gas-phase dissociative ionization e⁻ + BH(NEt2) → BH⁺ + NEt2 + 2 e⁻
functional: B2GP-PLYP-D3(BJ)//ωB97X-D3(BJ)
remark: not checked against measurements
thermochemical threshold at 0 K: 14.22 eV

reaction CFBr2I(g) + e⁻ → CFBr2⁻(g) + I(g)
functional: ωB97M-V//ωB97X-D3(BJ)
remark: not checked against measurements
thermochemical threshold at 0 K: -0.52 eV